DFT results

Crystal  Space group  Functional  Result
Y3Cu4Ge2Si2  Immm  r2SCAN  44 component of the elastic stiffness tensor in Voigt notation 71.1 GPa; 55 component of the elastic stiffness tensor in Voigt notation 76.2 GPa; 66 component of the elastic stiffness tensor in Voigt notation 98.8 GPa
Cu4Sc3Ge2  P-62m, No. 189  r2SCAN  11 component of the elastic stiffness tensor in Voigt notation 185 GPa; 12 component of the elastic stiffness tensor in Voigt notation 68.0 GPa; 13 component of the elastic stiffness tensor in Voigt notation 84.9 GPa; 33 component of the elastic stiffness tensor in Voigt notation 185 GPa; 44 component of the elastic stiffness tensor in Voigt notation 80.8 GPa
MgPd3Cu2  P-3m1  r2SCAN  11 component of the elastic stiffness tensor in Voigt notation 249 GPa; 12 component of the elastic stiffness tensor in Voigt notation 110 GPa; 13 component of the elastic stiffness tensor in Voigt notation 86.3 GPa; 33 component of the elastic stiffness tensor in Voigt notation 268 GPa; 44 component of the elastic stiffness tensor in Voigt notation 45.6 GPa; 14 component of the elastic stiffness tensor in Voigt notation -31.4 GPa
Y6GeAs5  C2/m, No. 12  r2SCAN  46 component of the elastic stiffness tensor in Voigt notation 20.5 GPa
Dy2Cu2In  P4/mbm  r2SCAN  11 component of the elastic stiffness tensor in Voigt notation 118 GPa; 12 component of the elastic stiffness tensor in Voigt notation 60.2 GPa; 13 component of the elastic stiffness tensor in Voigt notation 63.6 GPa; 33 component of the elastic stiffness tensor in Voigt notation 106 GPa; 44 component of the elastic stiffness tensor in Voigt notation 44.1 GPa; 66 component of the elastic stiffness tensor in Voigt notation 33.6 GPa
Eu3Ni13B2  P6/mmm  r2SCAN  11 component of the elastic stiffness tensor in Voigt notation 224 GPa; 12 component of the elastic stiffness tensor in Voigt notation 93.7 GPa; 13 component of the elastic stiffness tensor in Voigt notation 102 GPa; 33 component of the elastic stiffness tensor in Voigt notation 281 GPa; 44 component of the elastic stiffness tensor in Voigt notation 71.4 GPa
Al2GaPt2NiTi3  Amm2, No. 38  r2SCAN  11 component of the elastic stiffness tensor in Voigt notation 179 GPa; 12 component of the elastic stiffness tensor in Voigt notation 145 GPa; 13 component of the elastic stiffness tensor in Voigt notation 143 GPa; 22 component of the elastic stiffness tensor in Voigt notation 277 GPa; 23 component of the elastic stiffness tensor in Voigt notation 112 GPa; 33 component of the elastic stiffness tensor in Voigt notation 278 GPa
SrIrIn3Ga  Pmma  r2SCAN  11 component of the elastic stiffness tensor in Voigt notation 117 GPa; 12 component of the elastic stiffness tensor in Voigt notation 61.6 GPa; 13 component of the elastic stiffness tensor in Voigt notation 39.2 GPa; 22 component of the elastic stiffness tensor in Voigt notation 110 GPa; 23 component of the elastic stiffness tensor in Voigt notation 48.5 GPa; 33 component of the elastic stiffness tensor in Voigt notation 99.3 GPa
Ag6YLa2  P6/mmm, No. 191  r2SCAN  11 component of the elastic stiffness tensor in Voigt notation 112 GPa; 12 component of the elastic stiffness tensor in Voigt notation 81.8 GPa; 13 component of the elastic stiffness tensor in Voigt notation 46.3 GPa; 33 component of the elastic stiffness tensor in Voigt notation 55.7 GPa; 44 component of the elastic stiffness tensor in Voigt notation 19.6 GPa
Zn12CoMg  C2/m, No. 12  r2SCAN  44 component of the elastic stiffness tensor in Voigt notation 58.9 GPa; 55 component of the elastic stiffness tensor in Voigt notation 43.1 GPa; 66 component of the elastic stiffness tensor in Voigt notation 56.9 GPa; 15 component of the elastic stiffness tensor in Voigt notation 8.0 GPa; 25 component of the elastic stiffness tensor in Voigt notation -4.0 GPa; 35 component of the elastic stiffness tensor in Voigt notation 27.9 GPa
CoTiGe  P-62m, No. 189  r2SCAN  11 component of the elastic stiffness tensor in Voigt notation 264 GPa; 12 component of the elastic stiffness tensor in Voigt notation 91.5 GPa; 13 component of the elastic stiffness tensor in Voigt notation 138 GPa; 33 component of the elastic stiffness tensor in Voigt notation 254 GPa; 44 component of the elastic stiffness tensor in Voigt notation 111 GPa
NiCaH3BP2O10  C2/c, No. 15  r2SCAN+U  46 component of the elastic stiffness tensor in Voigt notation -7.6 GPa
V2Ta4C3As3  C2/c, No. 15  r2SCAN  11 component of the elastic stiffness tensor in Voigt notation 353 GPa; 12 component of the elastic stiffness tensor in Voigt notation 111 GPa; 13 component of the elastic stiffness tensor in Voigt notation 164 GPa; 22 component of the elastic stiffness tensor in Voigt notation 350 GPa; 23 component of the elastic stiffness tensor in Voigt notation 159 GPa; 33 component of the elastic stiffness tensor in Voigt notation 340 GPa
AuBaO2  C2/m, No. 12  r2SCAN  11 component of the elastic stiffness tensor in Voigt notation 145 GPa; 12 component of the elastic stiffness tensor in Voigt notation 63.4 GPa; 13 component of the elastic stiffness tensor in Voigt notation 69.6 GPa; 22 component of the elastic stiffness tensor in Voigt notation 136 GPa; 23 component of the elastic stiffness tensor in Voigt notation 45.7 GPa; 33 component of the elastic stiffness tensor in Voigt notation 113 GPa
C10H7N3O5Zn  Cc, No. 9  r2SCAN+rVV10  11 component of the elastic stiffness tensor in Voigt notation 99.7 GPa; 12 component of the elastic stiffness tensor in Voigt notation 23.9 GPa; 13 component of the elastic stiffness tensor in Voigt notation 51.9 GPa; 22 component of the elastic stiffness tensor in Voigt notation 20.6 GPa; 23 component of the elastic stiffness tensor in Voigt notation 19.9 GPa; 33 component of the elastic stiffness tensor in Voigt notation 99.5 GPa
Na2AuSb  Cmcm  r2SCAN+rVV10  11 component of the elastic stiffness tensor in Voigt notation 59.4 GPa; 12 component of the elastic stiffness tensor in Voigt notation 11.2 GPa; 13 component of the elastic stiffness tensor in Voigt notation 5.5 GPa; 22 component of the elastic stiffness tensor in Voigt notation 60.4 GPa; 23 component of the elastic stiffness tensor in Voigt notation 33.0 GPa; 33 component of the elastic stiffness tensor in Voigt notation 56.1 GPa